Computed values

DFT (PBEsol) predicts that B4AsP3 (P63mc) (remark: doubtful) has a static dielectric constant of 9.6.

DFT (PBEsol) gives CsK$_2$Rb$_2$F$_5$ (C2/m) a static dielectric constant of 7.8.

DFT (r2SCAN) gives chalcopyrite silver aluminum disulfide (uniaxial strain ∥ [001]: +1%) a static dielectric constant of 7.6.

DFT (r2SCAN) predicts that Cd2Be2S3Se (R3m) (-1% uniaxial strain along [1-100]) has a static dielectric constant of 9.1.

DFT (PBEsol) gives Mg$_4$CdSSe$_4$ (Imm2) a static dielectric constant of 7.6.

DFT (PBEsol) predicts that LiIrS$_2$ (P$\bar{3}$m1) (remark: doubtful) has a static dielectric constant of 16.2.

DFT (PBEsol) gives HfThCl$_8$ (I$\bar{4}$m2) (+1.5% biaxial strain in (110), no Poisson relaxation) a static dielectric constant of 13.6.

DFT (r2SCAN) gives Cs2RbTlPd2S4 (Cm) a static dielectric constant of 12.8.